Crystal, Space group, Case, experiment, Theory, Remark, Result
Zr4C3As, No. 194, rich: C, -, DFT-PBEsol, -, "γ (most stable face and termination, C-rich limit) 2.00 J/m²; work function of the most stable termination of the lowest-energy surface in the C-rich limit 4.00 eV"
Lu5Ge3, Pnma, -, -, DFT (r2SCAN), the magnetic order is undecided, net magnetic moment μ 0.08 Bohr magnetons per atom
IrSiTe, Pbca, -, -, DFT (r2SCAN), -, net magnetic moment μ 0.00 Bohr magnetons per atom
LaCoAl intermetallic, No. 12, "(101) face, no spin", -, DFT (r2SCAN), -, γ_surf 0.96 J/m²
Ta16S33 (tantalum sulfide), No. 160, -, -, r²SCAN+rVV10, -, ΔEf -1.15 eV atom⁻¹
copper dinitrate, No. 147, -, -, r²SCAN+U+rVV10, -, crystal density 2.09 g/cm3; decomposition energy (negative if stable) 53 meV/atom
ThTiO4 (thorium titanium oxide), No. 141, -, -, DFT (r2SCAN), -, ΔEf -3.73 eV atom⁻¹
Y4Hg3F18 (yttrium mercury fluoride), No. 217, -, -, DFT (r2SCAN), -, crystal density 6.95 g/cm3; decomposition energy (negative if stable) 52 meV/atom; cohesive energy per atom 4.75 eV atom⁻¹
Ba4Ir6O19 (barium iridium oxide), No. 197, -, -, hybrid DFT (HSE06), -, calculated minimum direct band gap 0.95 eV
LiScTe2 (lithium scandium telluride), No. 227, (100) face, -, DFT (r2SCAN), -, ionization potential (IP) 5.15 eV
beta-MgMoO4, C2/m, "element: O, temperature: 1200, vacancies: 2", -, "PET-MAD corrected by r²SCAN+U, by classical dynamics", -, "log₁₀ of the oxygen self-diffusion coefficient (or its upper limit) from molecular dynamics with a DFT-corrected interatomic potential at 1200 K with 2% of O sites vacant -8.15 cm²/s; O diffusion activation energy Ea (2% of O sites vacant, MD with a DFT-corrected MLIP) 1.09 eV"
Cu3Sc2GaO6 (copper scandium gallium oxide), No. 193, -, -, hybrid DFT (HSE06), -, calculated minimum direct band gap 3.47 eV
MgCd2ZnGe4N8, No. 7, -, -, HSE06+D3, -, net magnetic moment μ 0.00 Bohr magnetons per atom
Y2Ge3Cl, No. 63, -, -, r²SCAN+rVV10, -, ΔEf -1.15 eV atom⁻¹
chromium(III) nitride, No. 187, no spin, "CrN (γ, Fm-3m): formation enthalpy = -29 kcal/mol", DFT (r2SCAN), -, ΔEf -0.49 eV atom⁻¹
CaCrTeO6, No. 163, -, -, DFT (r2SCAN), -, crystal density 4.65 g/cm3; decomposition energy (negative if stable) 17 meV/atom; cohesive energy per atom 4.81 eV atom⁻¹